DFT results

Q: What does rev-vdW-DF2 give for monoclinic Ca₂Pd₂Ge (space group C2/c) (remark: doubtful: it includes the strain energy of another functional's geometry)?
A: The energy of formation is -0.76 eV per atom.

Task: estimate the DFT-HSE06 result for monoclinic Zn₃CdTa₂N₆ (space group C2) (remark: doubtful: it includes the strain energy of another functional's geometry).
Answer: energy of formation -0.40 eV per atom